Computed values

Al4BPAs4 (Imm2); PET-MAD-S 1.6 (machine-learned potential); lowest q = 0 optical phonon frequency ν_opt (minus sign if imaginary): 80.69 1/cm
Zn4RuY (F-43m); rVV10; lowest q = 0 optical phonon frequency ν_opt (minus sign if imaginary): 92.28 1/cm